Calculated properties

tetragonal Co2PdPtSi2 (P4mm), V_Si^{0} center (next to 4 Co, 1 Pd and 4 Pt), 24-atom host supercell, chemical potentials taken from the elemental phases by PET-OMat-S (machine-learned potential) => formation enthalpy 3.08 eV